Calculated properties

RbSb2O5F [Cm] by r2SCAN+rVV10 -> enthalpy of formation -1.8 eV atom⁻¹
Zn3H2Cl4 [C222] by DFT (r2SCAN) -> enthalpy of formation -0.9 eV atom⁻¹
RbCo2In9 [P6/mmm] by DFT (r2SCAN) -> enthalpy of formation -0.1 eV atom⁻¹
BaSm2CoO5 [Immm] by DFT (PBE) -> enthalpy of formation -2.6 eV atom⁻¹